Calculated properties

r2SCAN predicts that monoclinic Ta3WMo in C2/m has a compression modulus of 236 GPa.
r2SCAN gives La3Pd2In9 in Immm a compression modulus of 65 GPa.
r2SCAN gives tetragonal Hf5Co4Pd in P4/mmm a compression modulus of 152 GPa.
r2SCAN predicts that tetragonal SrRh4Sn6 in I-42m has a compression modulus of 111 GPa.